We ran scalar-relativistic MP2 on an isolated pair of neutral Ba and Au atoms (lowest electronic state found, classical scattering by the repulsive part of the potential, by centre-of-mass energy) (remark: not checked against measurements) and found that its σMT(E = 100 eV) is 5.85 Å², its σMT(E = 300 eV) is 3.91 Å², its σMT(E = 1000 eV) is 2.31 Å² and its σMT(E = 3000 eV) is 1.30 Å².

We ran hybrid DFT (HSE06) on a Hf atom (bonded to 6 O at 2.00 to 2.21 Å; 1.2 Å into the orthorhombic HfO2 from the interface) in a stack of layer of (100)-oriented o-HfO2 with an amorphous SiO2 underlayer (remark: one small model of the interface) and found that its ground-state IAO charge of Hf is 1.57 e.

We ran r²SCAN+rVV10 on cluster of 2 Ta atoms on Cu(111) (most stable configuration found, no reaction with the surface) (remark: this method missed its lab check) and found that its energy gain per atom on clustering of isolated adatoms (positive if clustering is favorable) is 1.16 eV, its binding energy of one atom to the rest of the adsorbed cluster, relative to an isolated adatom (positive if bound) is 2.31 eV, its per-atom energy with the bulk metal as zero is 3.07 eV and its mean adsorption energy per atom relative to free atoms (positive = exothermic) is 5.23 eV.

When an O atom (bonded to 3 In and 1 Zn; 3.40 Å from the defect) at interstitial H (charge +1; as a hydroxyl; nearest metals In at 2.5 Å, In at 2.7 Å, Zn at 2.8 Å, In at 2.9 Å and In at 3.0 Å) in amorphous In-Ga-Zn oxide (In:Ga:Zn = 5:1:3) is calculated with DFT (r2SCAN) (remark: such values missed their lab check; a learned potential made the glass), the nuclear quadrupole coupling constant C_Q of ¹⁷O is 1.47 MHz and the EFG asymmetry parameter η is 0.59.

We ran r²SCAN+rVV10 on a single oxygen atom supported on bare α-Al2O3(0001) (remark: not checked against measurements) and found that its adatom binding energy relative to the free atom (negative = bound) is -2.034 eV.

We ran r²SCAN on HSE06 geometries on a Ga–H defect pair (Ga_Si–H_i) in low quartz (SiO2) (charge +1, spin 1/2, about C1 symmetry, nucleus: Si with 4 O at 1.60 to 1.64 Å, 3.86 Å from the atom with the most spin) (remark: HSE06, which gave the structure, may spread the hole too far) and found that its Voronoi spin population of the atom is -0.002 electrons.

When gaseous AlMe2Cl(NMe3) is calculated with PBE0-D3(BJ), the Al-C bond distance, center to ligand is 1.965 angstrom, the Al-Cl bond distance, center to ligand is 2.170 angstrom, the Al-N bond distance, center to ligand is 2.062 angstrom, the q(Al) of the central atom, IAO is 1.02 e and the Q_Bader of the central Al is 2.37 e.

We ran DFT (r2SCAN) on N-vacancy defect near the interface of an amorphous Al2O3 film on amorphous Si3N4 (distance to interface 2 = 0.2 Å, in a-Si3N4, neighbors 2 × Al, 2 × Si, EF − E_VBM(a-Si3N4) = 0, μ from the N2 molecule) (remark: one site in one model; the defect moves or rebonds away from this site; includes a wider rearrangement of the stack; not checked against measurements) and found that its defect formation energy in charge state +2 is 2.73 eV.

We ran hybrid DFT (HSE06) on Zn on Si's site next to interstitial F in diamond cubic Si (Fd-3m) (charge +1, spin 1, about Cs symmetry, nucleus: Si with 4 Si at 2.36 to 2.37 Å, 3.69 Å from the atom with the most spin, mean of 6 alike) (remark: the ground state is unsure; not fully relaxed; sensitive to the k-mesh; the isotropic part lacks core polarization) and found that its ²⁹Si principal hyperfine coupling constant (smallest in magnitude) is -2.11 MHz, its ²⁹Si hyperfine parameter A2 (principal values ordered by magnitude) is -2.24 MHz and its ²⁹Si HF tensor principal value Aii (largest in magnitude) is -8.18 MHz.

When a surface N atom (bonded to 2 Si, and to Hf of the adsorbate; 1.5 Å below the adsorbate-free surface's top heavy atom) beside the adsorbed product of the step Hf-N-H* + BCl3 → Hf-N-BCl2* + HCl (earlier: HfCl4 binds at N-H and loses Cl as HCl, then NH3 replaces the grafted group's Cl with NH2, releasing HCl (three times)) on (0001) surface of β-Si3N4 with NH2 and NH coverages of 6.0 and 6.0 nm⁻² (surface coverage 0.67 nm⁻²) is calculated with HSE06 ΔSCF on r²SCAN+rVV10 geometries (remark: its lab check passed, but had no case like this; the product may have lower forms), the EB(N 1s) (adsorbate-free surface E_vac = 0, calibrated to one experimental line) is 399.55 eV and the N 1s core-level shift with respect to the substrate line is -0.89 eV.

We ran r²SCAN+rVV10//rev-vdW-DF2 on the reaction HMe-amd* → Me-amd* + H* on Si-terminated NiSi2(111) (HMe-amd: N,N'-dimethylacetamidine, Me-amd: N,N'-dimethylacetamidinate) (remark: the same calculation in rev-vdW-DF2 missed its lab check) and found that its activation barrier relative to the adsorbed reactant is 0.79 eV and its apparent activation energy relative to the gas-phase reactant is -0.84 eV.

We ran rev-vdW-DF2 on interstitial oxygen just below the Ni/Si-terminated (111) surface of NiSi (axes b < a < c, the most weakly bound atom of an adsorbed layer of 5.2 O atoms/nm² (4 per cell), with the others left on the surface, most stable site 2.15 to 4.3 Å deep) (remark: the layer reconstructs the surface, and other reconstructions may be lower) and found that its O height above the topmost atoms of the clean surface is -3.23 angstrom, its minimum O–Si interatomic distance is 1.77 angstrom, its minimum O–Ni interatomic distance is 2.04 angstrom, its distance d_O–O to the nearest neighbouring O of the overlayer is 4.72 angstrom and its net charge on oxygen (Bader partitioning) is -1.64 e.

We ran HSE06 + one-dimensional multiphonon theory on a P-on-Hf substitution (P_Hf) in monoclinic HfO2 (#14) (net magnetization 1 μB (q = 0), 0 μB (q = -1)) (remark: one charge is never the lowest (negative U); the host also self-traps holes; other routes probably dominate; such values missed their lab check badly, and real capture can be far faster) and found that its hole capture cross section by direct multiphonon emission at 300 K for the defect in charge state -1 is 2e-18 cm², its hole capture cross section by direct multiphonon emission at 150 K for the defect in charge state -1 is 9.8e-19 cm², its hole capture cross section by direct multiphonon emission at 450 K for the defect in charge state -1 is 7e-18 cm², its direct multiphonon hole capture coefficient at 300 K for the defect in charge state -1 is 1.3e-11 cm³/s and its thermal activation energy of σp near 300 K, hole capture by the defect in charge state -1 is 0.06 eV.

When the gas-phase ligand exchange Al(CH3CH(CH3)O)(CH3)2 + Si2H6 → AlH(CH3)2 + CH3CH(CH3)OSiH2SiH3 is calculated with ωB97M-V//ωB97X-D3(BJ) (remark: not checked against measurements), the ΔH_rxn at 298 K is 61.8 kJ/mol, the ΔrG(100 °C, 1 bar) is 60.7 kJ/mol, the ΔrG(200 °C, 1 bar) is 60.3 kJ/mol, the ΔrG(300 °C, 1 bar) is 59.8 kJ/mol and the ΔrG(400 °C, 1 bar) is 59.3 kJ/mol.

We ran r²SCAN on r²SCAN+rVV10 geometries on the reaction Si-O + H2O → Si-OH + H-O of one molecule with one Si-O bond in BSG oxide with a 4:15 B-to-Si atomic ratio (simulation cell Si30B8O72) (attack on the Si of an SiO4 unit at one 1.62 Å bond chosen for a low saddle point, leaving O shared by 2 Si with a bridging angle of 149°) (remark: not checked against measurements; the glass is a bond-switching model) and found that its reactant complex energy with respect to the isolated molecule and the empty glass is -0.01 eV.

When a surface Ru atom (bonded to 9 Ru, and to O of the adsorbate; level with the adsorbate-free surface's top heavy atom) beside intact adsorbed SiMe3(OH) on bare Ru(0001) surface (surface coverage 0.99 nm⁻²) is calculated with r²SCAN on r²SCAN+rVV10 geometries, the Bader charge on Ru in the ground state is 0.12 e and the final-state partial charge on Ru from Bader analysis, including the charge of the core hole is -0.16 e.

We ran DFT (r2SCAN) on BiCuBa (#194) (cell and coordinates from the r²SCAN meta-GGA) (remark: without dispersion, so weakly bound layers or chains may lie too far apart; its Fermi surface is small, so slight doping could change this greatly; it has a gap, or nearly one, in some functional, so may be no metal) and found that its ρ₀λ product along a (constant mean free path approximation) is 844 ×10⁻¹⁶ Ω m², its product of bulk resistivity and electron mean free path for current along c, with constant mean free path is 1990 ×10⁻¹⁶ Ω m² and its product of bulk resistivity and electron mean free path ρ0λ (constant λ, conductivity averaged over directions) is 1040 ×10⁻¹⁶ Ω m².

When an O atom (neighbours Ga at 1.89 Å (which has 5 O), Ga at 1.92 Å (5 O), In at 2.13 Å (5 O); 2.59 Å from the defect) at an O vacancy holding one H (charge +1; as H on metal; the missing O was bonded to 3 In and 1 Ga; nearest metals Ga at 2.1 Å, In at 2.2 Å, In at 2.3 Å, In at 2.6 Å and Zn at 3.6 Å) in amorphous In-Ga-Zn oxide (In:Ga:Zn = 3:2:1) is calculated with HSE06 on r²SCAN geometries (remark: such values missed their lab check; a learned potential made the glass; the sign means little, as η is near 1), the nuclear quadrupole coupling constant C_Q of ¹⁷O is 4.96 MHz and the EFG asymmetry parameter η is 0.99.

We ran HSE06 on r²SCAN geometries on an O atom (bonded to 1 In, 1 Ga and 2 Zn; 2.69 Å from the defect) at an O vacancy holding two H (charge +2; as one H on metal and a hydroxyl; the missing O was bonded to 1 In and 2 Ga; nearest metals Ga at 1.7 Å, In at 2.2 Å, Ga at 2.5 Å, Zn at 3.0 Å and Ga at 3.5 Å) in amorphous InGaZnO4 of low density (5.53 g/cm³) (remark: such values missed their lab check; a learned potential made the glass) and found that its nuclear quadrupole coupling constant C_Q of ¹⁷O is 1.30 MHz.

When the dissociation of adsorbed CF3C(O)O into adsorbed CF3CO and O on Rh(211) is calculated with non-spin-polarized r²SCAN+rVV10//rev-vdW-DF2 (remark: the same calculation in rev-vdW-DF2 missed its lab check; these minima needn't be the lowest), the forward activation energy from the local minimum immediately preceding the transition state is 0.410 eV and the reverse barrier from the local minimum just after the transition state is 0.553 eV.

When an O atom (bonded to 1 In and 3 Zn at 1.92 to 2.17 Å) in amorphous multicomponent oxide with In, Ga and Zn cations in a mole ratio of 5:1:6 (melt-quench model no. 3, without defects) is calculated with LAK on r²SCAN geometries (remark: such values missed their lab check; a learned potential made the glass; the sign means little, as η is near 1), the nuclear quadrupole coupling constant C_Q of ¹⁷O is 2.48 MHz.

We ran ωB97M-V//ωB97X-D3(BJ) on the gas-phase silylation Rh(CH2CHCHCH2)Cp + SiH4 → Rh(CH2CHCHCH2)(SiH3) + CpH (remark: not checked against measurements; the saddle lies below the separated products; part of the path wasn't followed, so the barrier may be higher; a far lower saddle may exist) and found that its singlet TS enthalpy relative to isolated reactants (T = 298 K) is 129.6 kJ/mol.

We ran ωB97M-V//ωB97X-D3(BJ) on an intermediate complex in the ligand exchange MoF6 + Al(CH3)2Cl → MoClF5 + Al(CH3)2F in the gas phase (on the singlet surface, new bonds made with the old ones still present) (remark: not checked against measurements) and found that its enthalpy at 298 K with respect to the infinitely separated reactants is -36.6 kJ/mol.

We ran r²SCAN + transition-state theory with a kT/h prefactor on a near-interfacial V_O center in the Al2O3 (amorphous)/β-Ga2O3(-201) stack (1.1 Å into the amorphous Al2O3 from interface 1, total charge +2, reaction: H in the O vacancy + H on a nearby anion → the vacancy + H2) (remark: one path at one site in one model; the reactants have a lower arrangement; not checked against measurements) and found that its base-10 logarithm of the zero-point-corrected forward rate in s⁻¹ at 125 °C is 9.2 and its base-10 logarithm of the zero-point-corrected forward rate in s⁻¹ at 400 °C is 11.0.

When an In atom (bonded to 5 O; to 6 O without the defect; 3.42 Å from the defect) at an O vacancy holding one H (charge +1; as H on metal; the missing O was bonded to 4 In; nearest metals In at 2.1 Å, In at 2.2 Å, In at 2.3 Å, In at 3.0 Å and Ga at 3.3 Å) in amorphous InGaO_x (In/Ga = 3/1) is calculated with DFT (r2SCAN) (remark: such values missed their lab check, which had only other elements; a learned potential made the glass), the C_Q (e²qQ/h) of ¹¹⁵In is 273 MHz and the EFG asymmetry parameter η is 0.42.

When intermediate 2 of the Si(NH2)F2-NHSiH3 + H3PO4 reaction (Si–N cleavage, aqueous, silicon nitride cluster model) (3 further explicit waters, etchant at 1 mol/L, associative path; at this point: adduct) is calculated with ωB97M-V/SMD//B3LYP-D4, the Si-N Wiberg bond order (bond to the leaving group) is 0.63, the IAO-derived charge of the silicon center is 1.85 e and the q_IAO(leaving N) is -1.14 e.

When a C–Si defect pair (C_O–Si_Zr) in monoclinic ZrO2 (charge +4, at a 3-fold site of O, C1 symmetry, local vibrational mode: the 2nd highest of 3, mainly a stretch of O-C) is calculated with DFT (r2SCAN) (remark: its lab check passed, but had no case like this), the ¹²C→¹³C isotope shift of the harmonic frequency for the defect's C atom is -35.2 1/cm and the harmonic wavenumber shift Δν for ¹⁸O-for-¹⁶O substitution at one oxygen atom 1.30 Å from the defect's carbon is -22.9 1/cm.

We ran PBE0-D3(BJ) on the gas-phase reaction BiMe3 + NH3 → BiMe2(NH2) + CH4 (remark: not checked against measurements) and found that its enthalpy of reaction at 298 K is -7.7 kJ/mol and its entropy of reaction, ΔS_rxn (T = 298 K, P = 1 bar) is 6 J/(mol K).

We ran hybrid DFT (HSE06) on one added water molecule (whole or as two hydroxyls) in amorphous In-Ga-Zn oxide (In:Ga:Zn = 2:1:2) (at a site beside a void where it rests at charge 0 as two hydroxyls, with O bonded to In at 2.11 Å, In at 2.22 Å, and O bonded to Ga at 1.85 Å, In at 2.16 Å) (remark: a learned potential made the glass; not checked against measurements, and a related check on crystals missed; one site in one model) and found that its relative energy of the two-OH form (intact molecule taken as zero) is -0.33 eV.

When a Ga atom (bonded to 4 O at 1.81 to 1.92 Å) in amorphous multicomponent oxide with In, Ga and Zn cations in a mole ratio of 2:2:1 (melt-quench model no. 2, without defects) is calculated with DFT (r2SCAN) (remark: such values missed their lab check; a learned potential made the glass), the ⁷¹Ga C_Q is 15.4 MHz and the EFG asymmetry parameter η is 0.69.

When C on O's site next to a vacancy of O in bixbyite In2O3 (Ia-3) (charge +1, spin 1/2, about C1 symmetry, nucleus: In with 1 C at 2.11 Å and 4 O at 2.11 to 2.26 Å, 2.11 Å from the atom with the most spin) is calculated with hybrid DFT (HSE06) (remark: this charge is never the stable one), the ¹¹⁵In nuclear quadrupole coupling constant is -463 MHz, the EFG asymmetry parameter η is 0.51, the Voronoi spin population of the atom is -0.006 electrons, the s contribution to the site's PAW-sphere spin magnetisation is -0.012 electrons, the Np↑ − Np↓ in the atom's PAW sphere is -0.003 electrons and the d-orbital spin population in the atom's PAW sphere is 0.005 electrons.

We ran PBE0-D3(BJ)/SMD//B3LYP-D4 on the rupture of the Si–N bond of Si(OSiH3)2(NH2)-NHSiH3 (a model cluster for silicon oxynitride) by a water molecule with the aid of H3PO4 in aqueous solution (explicit solvation by 3 further H2O, 1 mol dm⁻³ etchant, by an associative mechanism) (remark: this method missed its lab check) and found that its ΔG(separated reactants → adduct IM3) at 25 °C is -17.0 kJ/mol, its ΔG‡ of TS4 measured from the separated reactants at 25 °C (step with 2 H transfers) is -15.3 kJ/mol, its free energy of the adduct INT4 relative to the isolated reactants at 25 °C is -22.8 kJ/mol, its relative Gibbs energy of transition state 5 (Si–O scission, 25 °C, separated reactants = 0) is 6.6 kJ/mol, its ΔG of the fifth intermediate (adduct) vs. separated reactants at 25 °C is -22.2 kJ/mol and its Gibbs free energy of TS6 (Si-N bond cleavage) relative to the separated reactants at 25 °C is 1.0 kJ/mol.